First-principles data

PBEsol gives a dilute Fe solute in Ni7PdSi8 in P-1 a ΔH_sol(Fe on Pd site) of -1.15 eV, a solution energy of Fe on the Pd site at saturation of 0.15 eV and a ΔV per Fe-for-Pd substitution of -6.5 Å³.